First-principles data

r2SCAN run on Mg5Bi(10-10) slab [P-62m, No. 189], slab thickness = 14.4 Å finished: γ_surf = 0.72 J/m^2
N12 run on ZrGa2Al3, (001) slab, ≈12-Å-thick layer with the outermost Al substituted by In, indices in the ordered crystal's lattice basis finished: DOS near E_F (about ±0.2 eV) = 0.365 states/eV per atom
BEEF-vdW run on Sr2Pd5P2 [P4/mmm, No. 123] finished: DOS near E_F (about ±0.4 eV) = 0.370 states/eV per atom
PBEsol run on AlTiTaO6 [P42nm], (100) surface, 9.2 Å film finished: ionisation energy = 7.86 eV
MS1 run on TlGaSe2 [I4/mcm], (100) surface, 4.0 Å film finished: EA = 4.73 eV
TASK run on Cs3Bi3S3Te2Se [Cm, No. 8] finished: electron effective mass m* = 0.26 m0
r²SCAN+rVV10 run on HfCoNiGa(110) slab [F-43m, No. 216], slab thickness = 6.3 Å finished: net magnetization = 0.25 μB/atom
HSE06 run on Sr4IrO6 [R-3c, No. 167] finished: maximum site-projected spin moment = 0.698 μB
PBEsol run on CsFeGaF6(11-20) slab [P312, No. 149], slab thickness = 5.4 Å finished: ionisation energy = 3.34 eV
r²SCAN+SOC run on Ta2O5 [Cmmm, No. 65], Mo(Ta) defect, 25% Mo-doped finished: net spin magnetisation per cell = 0.994 μB, maximum site-projected spin moment = 0.840 μB, maximum absolute local orbital moment = 0.071 μB
HISS run on CaAg4Zn2(101) slab [I4/mmm, No. 139], slab thickness = 12.5 Å finished: DOS near E_F (about ±0.2 eV) = 0.259 states/eV per atom
rVV10 run on In2SeS [Imm2], sheet, 2 layers (remark: doubtful) finished: direction-averaged hole mass m_h (harmonic mean) = 2.249 m0
PET-OMat-S+D3(BJ) (machine-learned potential) run on K8NaLi3P4 [Imm2] finished: volume = 26.9 A^3/atom
PBEsol run on CaCuAs(10-10) slab [P-62m, No. 189], slab thickness = 11.7 Å finished: electron work function = 2.48 eV
PBEsol run on MnHfF6 [R-3, No. 148] (remark: doubtful) finished: electron effective mass m* = 2.04 m0
r2SCAN run on La2Pt3SnSi4 [P-4m2, No. 115], neutral Pt(Si) defect (site 2 of 3), 30 atoms per supercell, pure elements as reference (remark: doubtful) finished: formation enthalpy = 1.01 eV
LDA run on La2Pd6Al [R-3m], (10-11) surface, 9.6 Å film (remark: doubtful: it includes the strain energy of another functional's geometry) finished: γ_surf = 1.37 J/m^2
HSEsol run on InGa3Se3S, neutral V(Se) defect (next to 1 Ga and 2 In) in a sheet, supercell size: 32 atoms (remark: doubtful) finished: EA = 4.09 eV
r2SCAN run on Ni3AuInBi(11-20) slab [P3m1, No. 156], slab thickness = 8.8 Å finished: DOS near E_F (about ±0.2 eV) = 0.675 states/eV per atom
SG4 run on ScRhCuAl(110) slab [F-43m, No. 216], slab thickness = 8.7 Å finished: electron work function = 3.87 eV
rVV10 run on In2SiS2Se [P-1, No. 2], ultrathin sheet, 2-layer slab finished: energy of cleavage = 0.47 J/m^2
PBEsol run on Cs2CuAs [Cmcm, No. 63] finished: volume = 33.4 A^3/atom
vdW-DF-C09 run on BaPd2Al3 [P6/mmm, No. 191], Ag(Pd) defect, substitution level 1/12 finished: DOS near E_F (about ±0.4 eV) = 0.589 states/eV per atom
mBEEF run on Pd7Ag [Fm-3m, No. 225], neutral V(Ag) defect, silver-rich, 32 atoms/cell (remark: doubtful: it includes the strain energy of another functional's geometry) finished: formation enthalpy = 1.03 eV